Computed values

silicon (space group Fd-3m) substitutionally doped with nitrogen to 9.2×10²⁰ atoms/cm³ (1.85 atomic percent) (periodic dopant array, charge state q = 0, cell fixed to the undoped r2SCAN lattice, local symmetry 3m, no SOC) was studied in HSE06 on r2SCAN geometries (remark: not checked against measurements; another form is close in energy, and other methods may prefer it; one dopant per cell can't show mixed charge states), where its number of free carriers per dopant in the host's bands equals 0.00.

Within HSE06 on r2SCAN geometries, silicon (space group Fd-3m) substitutionally doped with germanium to 7.7×10²⁰ atoms/cm³ (1.56 atomic percent) (non-SOC calculation, ordered array of neutral impurities, host at its undoped r2SCAN lattice constants) (remark: not checked against measurements) is found to have a number of free carriers per dopant in the host's bands of 0.00, a computed band gap of the undoped host of 1.142 eV and a computed gap between the doped cell's filled and empty bands (at the sampled k-points) of 1.135 eV.

Within TASK on r2SCAN geometries, InGaZnO4 in the R3m structure with 25% Sb occupancy of the In positions (dopant density 3.1×10²¹ cm⁻³) (periodically doped crystal, Ga and Zn segregated by layer, neutral dopants, cell held at the pristine r2SCAN size and shape, no spin-orbit interaction) (remark: not checked against measurements; one dopant per cell can't show mixed charge states) is found to have a number of free carriers per dopant in the host's bands of 0.00.

Within DFT (r2SCAN), the F-43m SiGe host with carbon incorporated at 3.12% of the germanium lattice positions (7.3×10²⁰ cm⁻³) (periodically doped ordered alloy, neutral impurities, r2SCAN cell parameters from before doping, excluding SOC) (remark: not checked against measurements) is found to have a number of free carriers per dopant in the host's bands of 0.00.

Within HSE06 on r2SCAN geometries, tetragonal SnO2 (P42/mnm) with 2.08% of the O atoms replaced by S (1.1×10²¹ cm⁻³) (periodic array of neutral dopants, at the undoped r2SCAN lattice, site symmetry m, no spin-orbit coupling) (remark: not checked against measurements; another form is close in energy, and other methods may prefer it) is found to have a number of free carriers per dopant in the host's bands of 0.00.

Within LAK on r2SCAN geometries, heavily Ga-doped 4H-SiC (P6_3mc) with 2.78% substitution on the C sublattice (1.3×10²¹ cm⁻³) (uncharged dopants in a regular array, each on a hexagonal site next to 4 silicon atoms, r2SCAN lattice as before doping, 3m symmetry at the dopant, SOC ignored) (remark: not checked against measurements; another form is close in energy, and other methods may prefer it; one dopant per cell can't show mixed charge states) is found to have a number of free carriers per dopant in the host's bands of 0.00.

Ca-doped InGaZnO4 (R3m, 6.25% of Zn sites, 7.7×10²⁰ cm⁻³) (periodically doped crystal, Ga and Zn segregated by layer, neutral dopants, cell held at the pristine r2SCAN size and shape, no spin-orbit interaction) was studied in LAK on r2SCAN geometries (remark: not checked against measurements), where its number of free carriers per dopant in the host's bands equals 0.00.

Within TASK on r2SCAN geometries, heavily Ge-doped 4H-SiC (P6_3mc) with 6.25% substitution on the Si sublattice (3.0×10²¹ cm⁻³) (uncharged dopants in a regular array, each on a hexagonal site next to 4 carbon atoms, r2SCAN lattice as before doping, 3m symmetry at the dopant, SOC ignored) (remark: not checked against measurements; another form is close in energy, and other methods may prefer it) is found to have a number of free carriers per dopant in the host's bands of 0.00.

GaAs (F-43m) with B on 6.25% of the Ga sites (1.4×10²¹ cm⁻³) (periodic array of neutral dopants, at the undoped r2SCAN lattice, no spin-orbit coupling) was studied in LAK on r2SCAN geometries (remark: not checked against measurements), where its number of free carriers per dopant in the host's bands equals 0.00.

Within DFT (r2SCAN), 4H-SiC (P63mc) at a substitutional Ge doping level of 7.6×10²⁰/cm³ (1.56% of C lattice sites) (neutral dopants periodically arranged on quasi-cubic sites (4 Si neighbors, symmetry 3m), undoped lattice constants from r2SCAN, SOC omitted) (remark: not checked against measurements; another form is close in energy, and other methods may prefer it) is found to have a number of free carriers per dopant in the host's bands of 0.00.

SnO2 (P42/mnm) with S on 3.12% of the O sites (1.7×10²¹ cm⁻³) (periodic array of neutral dopants, at the undoped r2SCAN lattice, site symmetry m, no spin-orbit coupling) was studied in HSE06 on r2SCAN geometries (remark: not checked against measurements; another form is close in energy, and other methods may prefer it), where its number of free carriers per dopant in the host's bands equals 0.00.

the F-43m InP host with carbon incorporated at 3.12% of the indium lattice positions (6.1×10²⁰ cm⁻³) (periodic array of neutral dopants, at the undoped r2SCAN+rVV10 lattice, site symmetry 3m, no spin-orbit coupling) was studied in DFT (r2SCAN) (remark: not checked against measurements; another form is close in energy, and other methods may prefer it; one dopant per cell can't show mixed charge states), where its number of free carriers per dopant in the host's bands equals 0.00.

SiC (polytype 3C, space group F-43m, dopant Sn, Si-site dopant occupancy 3.12%, concentration 1.5×10²¹ cm⁻³) (non-SOC calculation, ordered array of neutral impurities, host at its undoped r2SCAN lattice constants) was studied in LAK on r2SCAN geometries (remark: not checked against measurements), where its number of free carriers per dopant in the host's bands equals 0.00.

heavily N-doped 4H-SiC (P6_3mc) with 6.25% substitution on the Si sublattice (3.0×10²¹ cm⁻³) (periodic supercell, dopant charge state q = 0, k site next to 4 C, undoped r2SCAN cell parameters, site point group C_s, SOC not included) was studied in HSE06 on r2SCAN geometries (remark: not checked against measurements; another form is close in energy, and other methods may prefer it; one dopant per cell can't show mixed charge states), where its number of free carriers per dopant in the host's bands equals 0.00.

Within DFT (r2SCAN), heavily Al-doped 4H-SiC (P6_3mc) with 2.08% substitution on the C sublattice (1.0×10²¹ cm⁻³) (uncharged dopants in a regular array, each on a hexagonal site next to 4 silicon atoms, r2SCAN lattice as before doping, 3m symmetry at the dopant, SOC ignored) (remark: not checked against measurements; another form is close in energy, and other methods may prefer it; one dopant per cell can't show mixed charge states) is found to have a number of free carriers per dopant in the host's bands of 0.00.

InAs:Bi (F-43m, [Bi] = 1.1×10²¹ cm⁻³, 6.25% of the As sublattice) (without spin-orbit coupling, r2SCAN+rVV10 cell size and shape kept as before doping, periodically spaced neutral dopants) was studied in LAK on r2SCAN geometries (remark: not checked against measurements), where its number of free carriers per dopant in the host's bands equals 0.00.

Zr-doped SnO2 (P42/mnm, 3.12% of Sn sites substituted, 8.6×10²⁰ cm⁻³) (non-SOC calculation, ordered array of neutral impurities, host at its undoped r2SCAN lattice constants) was studied in DFT (r2SCAN) (remark: not checked against measurements), where its number of free carriers per dopant in the host's bands equals 0.00.

Within HSE06 on r2SCAN geometries, heavily Bi-doped 4H-SiC (P6_3mc) with 6.25% substitution on the C sublattice (3.0×10²¹ cm⁻³) (uncharged dopants in a regular array, each on a hexagonal site next to 4 silicon atoms, r2SCAN lattice as before doping, 3m symmetry at the dopant, SOC ignored) (remark: not checked against measurements; another form is close in energy, and other methods may prefer it; one dopant per cell can't show mixed charge states) is found to have a number of free carriers per dopant in the host's bands of 0.00.

Within HSE06 on r2SCAN geometries, crystalline Si3Ge (P-4m2) with 7.5×10²⁰ cm⁻³ of N impurities at 2.08% Si-site occupancy (ordered alloy, periodic array of neutral dopants, site beside 4 Si, at the undoped r2SCAN lattice, site symmetry m, no spin-orbit coupling) (remark: not checked against measurements; one dopant per cell can't show mixed charge states) is found to have a number of free carriers per dopant in the host's bands of 0.00.

4H-SiC (P63mc) with Sn on 2.08% of the C sites (1.0×10²¹ cm⁻³) (periodic array of neutral dopants, site beside 4 Si (hexagonal), at the undoped r2SCAN lattice, site symmetry 3m, no spin-orbit coupling) was studied in LAK on r2SCAN geometries (remark: not checked against measurements; another form is close in energy, and other methods may prefer it), where its number of free carriers per dopant in the host's bands equals 0.00.

Within DFT (r2SCAN), SiC (polytype 3C, space group F-43m, dopant In, C-site dopant occupancy 3.12%, concentration 1.5×10²¹ cm⁻³) (non-SOC calculation, ordered array of neutral impurities, host at its undoped r2SCAN lattice constants) (remark: not checked against measurements; one dopant per cell can't show mixed charge states) is found to have a number of free carriers per dopant in the host's bands of 0.00.

InGaZnO4 in the R3m structure with 25% La occupancy of the In positions (dopant density 3.1×10²¹ cm⁻³) (periodically doped crystal, Ga and Zn segregated by layer, neutral dopants, cell held at the pristine r2SCAN size and shape, no spin-orbit interaction) was studied in LAK on r2SCAN geometries (remark: not checked against measurements), where its number of free carriers per dopant in the host's bands equals 0.00.

the F-43m GaAs host with oxygen incorporated at 1.56% of the arsenic lattice positions (3.4×10²⁰ cm⁻³) (non-SOC calculation, ordered array of neutral impurities, host at its undoped r2SCAN lattice constants) was studied in DFT (r2SCAN) (remark: not checked against measurements; one dopant per cell can't show mixed charge states), where its number of free carriers per dopant in the host's bands equals 0.00.

the Ia-3 phase of In2O3 with lanthanum incorporated at 3.12% of its indium sites (9.5×10²⁰ dopants per cm³) (ordered array of neutral impurities, 6 nearest-neighbor O, pure host's r2SCAN lattice, local symmetry 2, spin-orbit coupling neglected) was studied in DFT (r2SCAN) (remark: not checked against measurements; another form is close in energy, and other methods may prefer it), where its number of free carriers per dopant in the host's bands equals 0.00.